DFT results

C10H10I2N2Pd (space group C2/m) / r2SCAN+rVV10 / formation enthalpy -0.11 eV per atom
As4CsN3O6 (space group P6/mmm), +3.6% shear strain between [1-100] and [11-20] / r2SCAN / effective mass of electrons 0.45 m₀
scheelite-type INaO4, +0.5% biaxial strain in the (001) plane / LDA / energy difference ΔE with respect to the unstrained lattice 0.196 meV per atom / mean biaxial stress (tension positive) 0.464 GPa
intermetallic CoNi3Au3In3 (space group P3m1) / PBEsol / volume per atom 16.2 Å3/atom
cesium indium bismuth iodide Cs2InBiI6 (space group Fm-3m), -1.5% biaxial strain in the (111) plane / LDA / volume per atom 44.6 Å3/atom
CrNi3Al2 (space group Cmmm), spins 120° spiral / PBEsol / magnetization M 0.00 μB per atom
intermetallic AgBi (space group P63/mmc) / r2SCAN (remark: doubtful) / DOS within ~0.2 eV of EF 0.400 states/eV per atom
lanthanum yttrium silicide LaY3Si4 (space group Amm2), Amm2 order with 50% unlike pairs / r2SCAN / calculated density 4.688 g/cm³ / mean nearest-neighbor separation 2.741 angstrom
Bi4SSeTe4 (space group Cm) / r2SCAN+D3(BJ) / volume per atom 32.2 Å3/atom
AsLaPt2Sb (space group P4/nmm) / PBEsol / formation enthalpy -0.95 eV per atom
intermetallic TaNbIr6 (space group P-6m2), +4.5% biaxial strain in the (0001) plane, other dimensions held / vdW-DF-C09 / DOS within ~0.2 eV of EF 0.455 states/eV per atom
copper cadmium oxide Cu2CdO4 (space group I41/a), -1.5% biaxial strain in the (001) plane / r2SCAN / volume per atom 10.5 Å3/atom